First-principles data

formula	space group	functional	result
YWO4	C2	r2SCAN+U	electron occupation of the 4d subshell per yttrium atom 1.1; DOS-weighted average of E − E_VBM over occupied Y 4d states -5.45 eV; electron occupation of the 5d subshell per tungsten atom 3.3; DOS-weighted average of E − E_VBM over occupied W 5d states -5.77 eV; electron occupation of the 2p subshell per oxygen atom 4.9; DOS-weighted average of E − E_VBM over occupied O 2p states -5.01 eV
Ni3VSe2S2	Cmm2	r2SCAN meta-GGA	electron occupation of the 3d subshell per nickel atom 8.7; mean energy of the filled nickel 3d states measured from the Fermi level -1.97 eV; electron occupation of the 3d subshell per vanadium atom 4.0; mean energy of the filled vanadium 3d states measured from the Fermi level -2.64 eV; electron occupation of the 4p subshell per selenium atom 4.5; mean energy of the filled selenium 4p states measured from the Fermi level -3.88 eV
La4AuAsTe2	P2/m	r2SCAN+rVV10	electron occupation of the 5d subshell per lanthanum atom 2.1; electron occupation of the 4f subshell per lanthanum atom 0.2; mean energy of the filled lanthanum 4f states measured from the Fermi level -2.33 eV; electron occupation of the 5d subshell per gold atom 9.5; mean energy of the filled gold 5d states measured from the Fermi level -5.09 eV; electron occupation of the 4s subshell per arsenic atom 1.5
YPd8Ag2	C2/m	r2SCAN meta-GGA	electron occupation of the 4d subshell per yttrium atom 1.9; mean energy of the filled yttrium 4d states measured from the Fermi level -2.82 eV; electron occupation of the 4d subshell per palladium atom 9.4; mean energy of the filled palladium 4d states measured from the Fermi level -2.25 eV; electron occupation of the 4d subshell per silver atom 9.8; mean energy of the filled silver 4d states measured from the Fermi level -4.21 eV